Simulation summary

## Ti2AuNi3Al2 (P-4m2)
r2SCAN+rVV10 results
density of states within about 0.2 eV of the Fermi level: 0.751 states/eV per atom

## Pt2NiCuAl2 (R3m), +6.75% shear strain between [1-100] and [11-20]
LDA results
density of states within about 0.2 eV of the Fermi level: 0.505 states/eV per atom

## B19 MoRh (Pmma)
HSE results
density of states within about 0.2 eV of the Fermi level: 0.607 states/eV per atom
mean Fermi velocity: 6.325 10⁵ m/s

## SrMgAu₂Sn (I4̄m2)
HSE results
density of states within about 0.2 eV of the Fermi level: 0.436 states/eV per atom
shear modulus (Hill average): 21.14 GPa
Young's modulus (Hill average): 57.01 GPa
elastic constant C11: 94.68 GPa
elastic constant C12: 33.20 GPa
elastic constant C13: 55.49 GPa

## NbCr₂C₂ (R3̄m), +0.75% uniaxial strain along [1-100]
r²SCAN results
density of states within about 0.2 eV of the Fermi level: 0.909 states/eV per atom
energy relative to the unstrained cell: 0.706 meV/atom
uniaxial stress, positive in tension: 2.788 GPa

## ZrPtIn (P6̄2m)
PBEsol+SOC results
density of states within about 0.2 eV of the Fermi level: 0.322 states/eV per atom

## Ti3BC3 (P4/mmm), on the lattice of Sc3BC3
GGA-PBEsol results
density of states within about 0.2 eV of the Fermi level: 0.351 states/eV per atom

## Y₂Au₂Ga (Cmmm)
HSE results
density of states within about 0.2 eV of the Fermi level: 0.440 states/eV per atom

## ZrTaSi (Fmmm)
GGA-PBEsol results
density of states within about 0.2 eV of the Fermi level: 0.544 states/eV per atom
shear modulus (Hill average): 117.2 GPa
Young's modulus (Hill average): 287.8 GPa
Drude plasma energy (mean over directions): 3.990 eV
resistivity times mean free path, ρλ (mean over directions): 14.15 10⁻¹⁶ Ω m²
energy relative to the P4/nmm structure: 30.40 meV/atom

## CuGeNS (P6₃mc)
BEEF-vdW results
density of states within about 0.2 eV of the Fermi level: 0.150 states/eV per atom

## RuCuAl (Fmmm)
optPBE-vdW results
density of states within about 0.2 eV of the Fermi level: 0.658 states/eV per atom

## Hf₄Mo (I4/m)
LDA results
density of states within about 0.2 eV of the Fermi level: 1.201 states/eV per atom